Simulation summary

Calculations on grain-boundary Ga in fcc Cu (Σ17 symmetric tilt, (410) plane, [001] axis) (one solute atom per 0.79 nm²) with PBEsol (remark: only its sign in r2SCAN was checked against measurements) yield a Rice-Wang change in the work of separation per solute atom (negative if embrittling) (solute left where the cleavage finds it) of -0.29 eV.